{"formula": "monoclinic AgSn2As3", "sg": "Cc", "case": "Ge_As (site 1 of 3), 1 of 18 replaced", "xc": "SCAN+rVV10", "remark": "doubtful: it includes the strain energy of another functional's geometry", "energy of substitution [eV]": 0.40}